First-principles data

Q: What does DFT (r2SCAN) give for interstitial H next to interstitial O in diamond cubic Si in Fd-3m (charge +1, Cs symmetry, local vibrational mode: the highest of 4, an asymmetric Si-H-Si stretch) (remark: rough, as the stretch pulls hard on its neighbours)?
A: The harmonic wavenumber is 1949 cm-1, the harmonic wavenumber (64-site cell, one k-point) is 1933 cm-1 and the harmonic wavenumber (D in place of the defect's H) is 1389 cm-1.

Task: estimate the DFT (r2SCAN) result for the intrinsic stacking fault on (1 1 1) with displacement vector 1/6[1 1 -2] in fcc Rh.
Answer: radius of the largest interstitial hole, to the nearest nucleus 1.91 Å

Q: What does DFT (r2SCAN) give for an In atom (bonded to 5 O; 3.15 Å from the defect) at interstitial H (charge +1; as a hydroxyl; nearest metals In at 2.5 Å, In at 2.6 Å, In at 2.8 Å, In at 2.9 Å and In at 2.9 Å) in amorphous In-Ga-Zn oxide (In:Ga:Zn = 10:1:1) (remark: not checked against measurements; a learned potential made the glass; the structure isn't a minimum in HSE06; includes a lasting rearrangement of the glass; without the cell's charged background, about 0.2 eV higher per unit of positive charge; with the core hole its sign may differ)?
A: The initial-state In 1s binding-energy shift (relative to its element's mean in the defect-free film) is -0.14 eV and the initial-state In 1s binding-energy shift (relative to the same atom without the defect) is -0.06 eV.

Q: What does DFT-PBEsol give for the (404̄5) twin grain boundary in WC-structure TaN (remark: not checked against measurements; a lower structure may exist)?
A: The grain boundary energy is 2.480 J/m².